Q: What does r2SCAN+U give for SrLaTi2O6 in #7?
A: The average Sr Bader charge is 1.61 e, the average La Bader charge is 2.14 e, the average Ti Bader charge is 2.21 e and the average O Bader charge is -1.36 e.

Q: What does r2SCAN give for Pt2Ge3 in Pnma?
A: The average Pt Bader charge is -0.78 e and the average Ge Bader charge is 0.52 e.

Q: What does r2SCAN give for YZrNi4Ga2 in #187?
A: The main component V_zz of the EFG tensor at Y is -6.42 ×10²¹ V/m², the EFG asymmetry parameter η at the Y site is 0.00, the main component V_zz of the EFG tensor at Zr is -4.04 ×10²¹ V/m², the EFG asymmetry parameter η at the Zr site is 0.00, the Zr quadrupolar coupling magnitude is 17.2 MHz and the highest ν_NQR(Zr) is 5.15 MHz.

Task: estimate the r2SCAN result for magnesium diselenite (MgSe2O5) in #60.
Answer: electron effective mass along the c axis 0.91 mₑ, m_e* along b 1.2 mₑ and electron effective mass along [100] 2.5 mₑ

Task: estimate the r2SCAN result for MgPd6Ag5 in #65.
Answer: shortest Mg–Pd distance 2.77 Å and shortest Pd–Ag distance 2.78 Å

Task: estimate the r2SCAN result for Sc5RhZn4 in #123.
Answer: ΔE_f -0.54 eV per atom

Q: What does r2SCAN give for Pd2ZrIn in #194?
A: The product of resistivity and electron mean free path along the least favourable axis is 14.1 ×10⁻¹⁶ Ω m².

Task: estimate the r2SCAN+rVV10 result for BaIn6Bi2 in P4/mmm.
Answer: intensity reflection coefficient at 450 nm 72 %, intensity reflection coefficient at 550 nm 73 %, intensity reflection coefficient at 633 nm 75 % and intensity reflection coefficient at 650 nm 75 %

Q: What does r2SCAN give for YMgGe in #62?
A: The elastic tensor component C11 is 132 GPa, the elastic tensor component C12 is 46.2 GPa, the elastic tensor component C13 is 44.0 GPa, the elastic tensor component C22 is 140 GPa, the elastic tensor component C23 is 37.5 GPa and the elastic tensor component C33 is 114 GPa.

Task: estimate the r2SCAN+rVV10 result for La4AuBr5 in #12.
Answer: La 5d orbital occupancy per atom 2.0, occupied La 5d band centre relative to E_F -2.62 eV, La 4f orbital occupancy per atom 0.2, occupied La 4f band centre relative to E_F -2.96 eV, Au 5d orbital occupancy per atom 9.3 and occupied Au 5d band centre relative to E_F -5.36 eV

Q: What does r2SCAN give for tetragonal Nb4N3?
A: The intensity reflection coefficient at 450 nm is 60 %, the intensity reflection coefficient at 550 nm is 63 %, the intensity reflection coefficient at 633 nm is 65 % and the intensity reflection coefficient at 650 nm is 65 %.

Task: estimate the r2SCAN result for Mg2MnGa3 in #63.
Answer: elastic tensor component C44 46.2 GPa, elastic tensor component C55 33.5 GPa and elastic tensor component C66 39.3 GPa